Computed values

r²SCAN run on WTiSiC3 (P3m1), (11-20) face, film 6.3 angstroms in thickness finished: average distance from each atom to its closest neighbor = 1.904 Å, vertical distance between the film's topmost and bottommost nuclei = 4.899 Å, minimum interatomic distance = 1.777 Å
rev-vdW-DF2 run on Nb2Zn3Ga (R-3m) finished: average DOS within approximately ±0.4 eV of the Fermi level = 0.446 states/eV per atom
PBEsol run on ZrTa4C5 (I4/mmm), (110) face, film 9.0 angstroms in thickness finished: surface formation energy = 1.70 J m⁻²
HSE06 run on Mn3Co2IrSi6 (C2/m) finished: V/N = 10.7 Å3/atom
r²SCAN run on CaIn2Te3S (C2) (remark: doubtful) finished: electron effective mass m* = 0.30 m0
optB86b-vdW run on cubic Laves phase TiCo2, Al_Co, substitution level 1/16 finished: average DOS within approximately ±0.4 eV of the Fermi level = 1.397 states/eV per atom
r²SCAN run on TaMoAs2 (P-3m1) finished: lattice parameter a = 3.360 Å, c-axis length = 6.841 Å
HSE06+D3 run on PtSe2Br2 (C2/m) finished: calculated energy gap = 1.29 eV
PBEsol run on LaGe3 (R-3m), He_i (q = 0), supercell of 48 atoms, under germanium-rich conditions finished: defect formation enthalpy ΔHf = 2.15 eV
r²SCAN run on PtAu3 (R-3m), (11-20) face, film 5.7 angstroms in thickness finished: surface formation energy = 1.36 J m⁻²
r²SCAN run on Nb3MoRu (Cmcm), (110) face, film 8.7 angstroms in thickness finished: WF = 3.89 eV
BEEF-vdW run on Al2SnTe (I-42d) finished: V/N = 31.6 Å3/atom
PBEsol run on MnAl (manganese aluminum) (P4/mmm), Ni_Mn, with 25% nickel finished: average DOS within approximately ±0.4 eV of the Fermi level = 0.785 states/eV per atom, spin polarization P close to the Fermi level = -60.17 %, total spin magnetic moment of the cell = 4.832 μB, maximum atom-resolved spin moment = 1.659 μB
GFN1-xTB (tight binding) run on Mo3VSe8 (Pmm2), S substituting for Se (site 2 of 4), 3.12% S (remark: doubtful: it relaxed to a cell whose proportions differ from the given one's by over 8%) finished: average DOS within approximately ±0.4 eV of the Fermi level = 0.545 states/eV per atom
PBEsol+DMFT run on RuI3 (ruthenium(III) iodide) (P-31m), two-dimensional crystal, 2-layer-thick film finished: maximum dynamically screened moment of a d shell in the paramagnetic state = 0.643 μB, maximum instantaneous local moment of a d shell = 1.480 μB, mass enhancement factor = 1.744
r²SCAN run on Na3Ca2BiO6 (Fddd), (001) face, film 14.9 angstroms in thickness finished: EA = 2.30 eV
PET-OMAD-S (machine-learned potential) run on L12 VRh3, Y_V, substitution level 1/8 finished: substitution energy = -0.29 eV
HSE12 run on Sn3S4Se2, Va_Sn (q = 0) in a sheet, 36 atoms/cell (remark: doubtful) finished: ionization potential = 6.64 eV
HSE06 run on Y8CTe3S3 (R-3m), Va_Y (q = 0) (5-fold site), 30-site supercell, all Δμ = 0 relative to the elemental phases (remark: doubtful: it includes the strain energy of another functional's geometry) finished: defect formation enthalpy ΔHf = 1.96 eV
PBEsol+DMFT run on RuCo2Ni2Al5 (Cm), (11-20) surface, 4.1 Å film finished: maximum dynamically screened moment of a d shell in the paramagnetic state = 0.494 μB, maximum instantaneous local moment of a d shell = 1.445 μB, mass enhancement factor = 1.549
r²SCAN run on vacancy-ordered double perovskite K2RuBr6, S_Br, substitution level 1/24 finished: mean nearest-neighbor distance dNN of the dopant site = 2.081 Å, relative change in volume per atom = 0.103 %
sX-LDA run on Pb2Sn2SeTe3 (Cm) finished: energy at which optical absorption first reaches 10 per micrometre = 0.969 eV, reflectance R at λ = 589 nm = 71.22 %, RI at 589 nm = 5.511, k (589 nm) = 5.849, RI at 193 nm = 1.305, k (193 nm) = 1.828
HSE06 run on PtAg3 (Pm-3m), Re_Ag, substitution level 1/24 (remark: doubtful: it includes the strain energy of another functional's geometry) finished: substitution energy = 2.38 eV
PBEsol run on Y4ScAg5 (P4/mmm) (remark: without LO-TO splitting) finished: ω_max(Γ) = 192 cm^-1